When the (112) surface of NbZn2Ga (space group P4/mmm) is calculated with DFT-r2SCAN, the surface energy is 1.83 J/m².
We ran r2SCAN+rVV10 on a (102)-oriented surface of MoWSe2S2 (space group Pm) (remark: may be polar) and found that its surface energy is 1.00 J/m².
We ran DFT-r2SCAN on the (101) surface of Sr3LaCu2Al2O10 (space group P21) and found that its surface energy is 1.16 J/m².
We ran DFT-r2SCAN on a (110)-oriented surface of Tc2ScSiC (space group Cmcm) and found that its surface energy is 2.12 J/m².